First-principles data

With r2SCAN+U, we obtain for the (100) surface of Nb9MoO25 [#5] (outermost layer half a plane of O, subsurface NbO) an outer atoms move out from slab middle (O) of -0.27 Å.

Calculations on an indium-on-copper antisite in Cu2InGaS4 [#82] (2c position, (x, y, z) = (0, 0.5, 0.25), growth chemical potentials minimizing the defect's E_form) with r2SCAN with HSE06 band edges yield a formation energy with Fermi level at valence band top (charge +2) of -0.67 eV, a formation energy with Fermi level at valence band top (charge 0) of 1.93 eV, a formation energy with Fermi level at valence band top (charge -1) of 4.04 eV and a formation energy with Fermi level at valence band top (charge -2) of 6.05 eV.

Calculations on the sulfur vacancy in Ag2AlBS4 [#82] (in the growth regime where the defect forms most readily) with r2SCAN with HSE06 band edges (remark: further charges may be stable) yield a formation energy with Fermi level in mid gap of 2.15 eV.

Calculations on the (100) surface of La2SiO5 [P21/c] (ending in O over La, from the bulk band edges) with r2SCAN yield an ionization potential of 5.31 eV.

With r2SCAN, we obtain for Al and Ga on each other's sites in Ga3AlN4 [Cm] (charge: 0) an energy to exchange two nearby atoms of -0.04 eV.

With r2SCAN, we obtain for the (0001) surface of rhombohedral B4C [#166] (outermost layer half a plane of C, subsurface 3 B) a surface energy of 3.01 J/m².

Calculations on the (11-1) surface of Sr4MoO6 [#15] (outermost layer Sr2O2, subsurface Sr, from the bulk band edges) with HSE06 yield an ionization potential of 2.36 eV.

Calculations on the (1-11) surface of Ni9O10 [P-1] (ending in O over Ni, O, Ni, O and Ni) with r2SCAN+U yield an outer atoms move out from slab middle (O) of -0.13 Å.

Calculations on the (10-11) surface of NdCo12B6 [#166] (outermost layer half a plane of Nd, subsurface 2 Co) with r2SCAN yield a tensile surface stress averaged over directions of 1.5 N/m.

Calculations on VSe2 [#42] with r2SCAN+rVV10 yield a layer net moment of 1 μB per formula unit, a layer thickness between outermost nuclei of 3.16 Å, a layer spacing in the crystal of 6.48 Å and a shortest contact between layers of 3.71 Å.

Calculations on the neutral iridium vacancy in BaIr2O6 [#162] (iridium-rich environment) with r2SCAN yield a defect formation energy of 3.82 eV.

Calculations on the (010) surface of MnVSbO6 [#60] (outermost layer 2 O, subsurface Mn) with r2SCAN+U yield a calculated gap at face of 1.22 eV.

Calculations on aluminum incorporated on the silicon sublattice in fresnoite (Ba2TiSi2O8) with HSE06 yield a transition level above valence band (+1/-1) of 1.23 eV and a transition level below conduction band (+1/-1) of 4.62 eV.

Calculations on S vacancy in sulvanite Cu3VS4 [P-43m] with r2SCAN with HSE06 band edges (remark: further charges may be stable) yield an emission width at 300 K (electron capture at charge +1) of 0.26 eV.

Calculations on the (010) surface of Eu2W3O12 [#15] (outermost layer 4 O, subsurface 2 O) with r2SCAN yield a moment within spheres of topmost atoms (Eu) of 5.95 μB.

With r2SCAN with HSE06 band edges, we obtain for an yttrium-on-aluminum antisite in YAlO3 perovskite (in the growth regime where the defect forms most readily) (remark: further charges may be stable) a formation energy with Fermi level in mid gap of 2.77 eV.